First-principles data

| formula | symmetry | case | theory | remark | result |
|---|---|---|---|---|---|
| cleavage of the Ru(OH)2–OH bond in gas-phase Ru(OH)3 | - | - | ωB97M-V//ωB97X-D3(BJ) | not checked against measurements | dissociation energy at 0 K 3.04 eV |
| reaction Ru(acac)* → Ru* + acac* on Ru(0001) | - | acac: acetylacetonate | RPBE//rev-vdW-DF2 | - | activation energy from the adsorbed reactant 1.43 eV |
| prereaction complex for the insertion MoOCl4(g) + SiF2(g) → MoO(SiClF2)Cl3(g) | - | singlet spin state | ωB97X-D3(BJ) | - | Mo–Cl distance (bond broken in the reaction) 2.40 angstrom; Mo–Cl Mayer BO (bond cleaved in the reaction) 0.81; Mo-Si bond distance (bond that forms during the reaction) 3.47 angstrom; Mayer bond order of the new Mo–Si bond made by the reaction 0.05; Si-Cl bond distance (bond that forms during the reaction) 2.62 angstrom; Mayer bond order of the new Si–Cl bond made by the reaction 0.35 |
| monoclinic HfO2 | P2_1/c, No. 14 | substitutional Re impurity at the Hf site (Re_Hf), lowest-energy structure taken separately for each charge | HSE | the supercell may bias an open shell's anisotropy; not checked against measurements | CTL (0/-1) referenced to the valence band edge, cell volume changed hydrostatically by -1.5% 4.695 eV; CTL (0/-1) referenced to the valence band edge, cell volume changed hydrostatically by +1.5% 4.618 eV; defect level E(0/-1) − Ev, (001) biaxial strain of -2% 4.807 eV; defect level E(0/-1) − Ev, (001) biaxial strain of +2% 4.523 eV; (0/-1) charge transition level above the VBM at -1% strain under uniaxial stress along [100] 4.701 eV; (0/-1) charge transition level above the VBM at +1% strain under uniaxial stress along [100] 4.594 eV |
| planar-constrained layered hexagonal phase of AlN with 4.17% of the cations replaced by Be and 4.17% of the anions by O | - | fully relaxed, single Al46Be2N46O2 SQS | GGA-PBEsol | not checked against measurements | a-axis lattice constant 3.293 angstrom; unit-cell parameter c 4.131 angstrom |
| InGaZnO4 | P2/m | S on O's site, with its cations ordered, on the O site with 2 Ga + 2 Zn neighbours at a mean 2.03 Å, net spin 1 μB at charge +1 and 0 μB at charge 0, in a metastable form at charge 0 | HISS | one charge is never the lowest (negative U); such barriers missed their lab check, and real ones can be far lower | classical barrier to electron trapping by the defect in charge state +1, from configuration-coordinate curves 0.83 eV; activation barrier for capture of an electron at charge +1, Marcus model 1.09 eV; height of the crossing point above the initial-state minimum in the configuration coordinate diagram, hole capture at q = 0 0.09 eV; ΔEb for h⁺ capture (Marcus), initial charge state 0 0.04 eV |
| amorphous In-Ga oxide (In:Ga = 1:1) | - | Ga atom (bonded to 5 O; 3.76 Å from the defect) at interstitial H (charge +1; as a hydroxyl; nearest metals Ga at 2.4 Å, In at 2.6 Å, In at 2.6 Å, In at 2.9 Å and In at 3.2 Å) | LAK on r2SCAN geometries | such values missed their lab check; a learned potential made the glass | ⁷¹Ga NMR quadrupolar coupling parameter C_Q 13.2 MHz |
| amorphous In-Ga-Zn-O (In:Ga:Zn = 10:1:1) | - | In atom (with a share of the trapped electrons; neighbours O at 2.10, 2.19, 2.30, 2.37 and 2.59 Å; nearest metal In at 2.90 Å; 1.7 Å from the defect) at an O vacancy (charge 0; the missing O was bonded to 2 In and 1 Ga; nearest metals In at 1.7 Å, In at 1.8 Å, Ga at 2.2 Å, In at 3.6 Å and Zn at 3.8 Å) | HSE06 ΔSCF on r2SCAN geometries | not checked against measurements; a learned potential made the glass; it may ionize in a larger cell | XPS chemical shift ΔEb of the In 3d level relative to its mean in the defect-free film -0.72 eV |